First-principles data

Ti9SnO20 (C2/m); HSE06, with a core hole; range of the O 1s binding energies over the sites in HSE06: 0.25 eV